Calculated properties

| Compound | System | Method | Remark | Reacting H-Cl distance at the transition state [Å] | Reacting Hf-O distance at the transition state [Å] | Reacting O-H distance at the transition state [Å] | Reacting Hf-Cl distance at the transition state [Å] |
|---|---|---|---|---|---|---|---|
| a-SiO2 slab with 4.1 surface OH per nm² | reaction O-H* + HfCp2Cl2 → O-Hf(C5H5)2Cl* + HCl (HfCp2Cl2 = dichlorobis(cyclopentadienyl)hafnium) at a full inhibitor layer of acetic acid (bound by AcOH + OH* → C2H3O2* + H2O; 3.4 per nm²), 1.45 nm² cell | r2SCAN+rVV10 | a spectator ligand has slipped on or left its metal; an unconfirmed saddle; one patch of a glass that a learned potential made; the slab has a lower form | 1.29 | 2.11 | 2.13 | 3.92 |